r2SCAN+rVV10, from the optical spectrum gives Sc₃Sb₂Se in Immm an intraband plasma energy ħω_p of 3.75 eV.

r2SCAN, from the optical spectrum predicts that Y₂SbSe in R3̄m has an intraband plasma energy ħω_p of 4.41 eV.

r2SCAN+rVV10, from the optical spectrum gives Bi₃PTe₂ in C2/c an intraband plasma energy ħω_p of 5.89 eV.

r2SCAN, from the optical spectrum predicts that ScAgSn₂ in P4/mmm has an intraband plasma energy ħω_p of 5.63 eV.

r2SCAN, from the optical spectrum predicts that Pd₃S in Cmcm has an intraband plasma energy ħω_p of 2.81 eV.

r2SCAN, from the optical spectrum gives Ti2NbBi in P4/mmm an intraband plasma energy ħω_p of 3.83 eV.

r2SCAN, from the optical spectrum gives ordered Hf₀.₅Zr₀.₅TiSb in I4mm an intraband plasma energy ħω_p of 2.17 eV.

r2SCAN, from the optical spectrum predicts that Cu₅Ge₂ in Cmcm has an intraband plasma energy ħω_p of 7.32 eV.

r2SCAN, from the optical spectrum predicts that AlTi2V2N3 in P63/mmc has an intraband plasma energy ħω_p of 1.76 eV.

r2SCAN, from the optical spectrum gives V₆C₅ in P3₁12 an intraband plasma energy ħω_p of 2.18 eV.

r2SCAN+rVV10, from the optical spectrum predicts that CaY3Se4 in I4/mmm has an intraband plasma energy ħω_p of 4.97 eV.

r2SCAN, from the optical spectrum predicts that Fe₂MoAl in Fm3̄m (wavelength: 633, thickness: 10) has an intraband plasma energy ħω_p of 4.26 eV.

r2SCAN, from the optical spectrum predicts that Y4MnGa12 in Im-3m has an intraband plasma energy ħω_p of 3.97 eV.

r2SCAN, from the optical spectrum gives ScHf₃N₄ in Cmmm an intraband plasma energy ħω_p of 7.49 eV.

r2SCAN, from the optical spectrum gives PrNdSb in I4/mmm an intraband plasma energy ħω_p of 2.93 eV.

r2SCAN+rVV10, from the optical spectrum predicts that HfGeS in P4/nmm has an intraband plasma energy ħω_p of 3.21 eV.